Calculations on the reaction Ir(cyclo[C(CH2CH2)CHCHCHCH])* → Ir* + cyclo[C(CH2CH2)CHCHCHCH]* on Ir(100) with harmonic transition-state theory on RPBE//rev-vdW-DF2 (remark: the surface itself rearranges; the barrier may be far too high, as the path may not begin at the reactant's lowest pose; only an estimate, as no saddle converged) yield a log10 of the backward rate constant in s⁻¹ (300 °C, per site at unit coverages) of 6.3. Calculations on the surface reaction HCOOH* → CHOH* + O* over Ru(0001) at a Me-amd coverage of 3.1 per nm² (1.59 nm² cell, Me-amd: N,N'-dimethylacetamidinate) with harmonic transition-state theory on rev-vdW-DF2 (remark: this method missed its lab check on clean surfaces' barriers; an adsorbed state may be short-lived) yield a log10 of the backward rate constant in s⁻¹ (300 °C, per site at unit coverages) of 0.7. With harmonic transition-state theory on rev-vdW-DF2, we obtain for the reaction RhCp(CO)2* + O* → Rh(CO)2* + cyclo[CH(O)CHCHCHCH]* on Rh(211) (remark: this method missed its lab check on barriers; the barrier may be far too high, as the path may not begin at the reactant's lowest pose) a log10 of the backward rate constant in s⁻¹ (300 °C, per site at unit coverages) of 4.3.